formula  space group  case  theory  IP [eV]
SnMgK2Te4(100) surface  I-42m  thickness t = 12.8 Å  HSE06  6.00
ZnBi2F12  -  sheet  HSE06  12.19